DFT results

Compound	Case	Theory	Remark	Result
InGaZnO4 quenched into the amorphous state at 3 K ps⁻¹	In atom (bonded to 6 O at 1.99 to 2.52 Å), undefected host, quenched structure no. 8	LAK on r²SCAN geometries	such values missed their lab check, which had only other elements; a learned potential made the glass	¹¹⁵In NQCC (C_Q) -363 MHz
non-crystalline In2O3	In atom (bonded to 6 O; 2.65 Å from the defect) at interstitial H (charge -1; as a hydroxyl; nearest metals In at 2.6 Å, In at 2.7 Å, In at 2.7 Å, In at 3.2 Å and In at 3.2 Å)	r²SCAN	such values missed their lab check, which had only other elements; a learned potential made the glass; it may ionize in a larger cell; metals trap two of the electrons, and in HSE06 such forms are almost never as stable as charge +1; includes a lasting rearrangement of the glass	¹¹⁵In NQCC (C_Q) -216 MHz; quadrupolar asymmetry parameter η_Q 0.80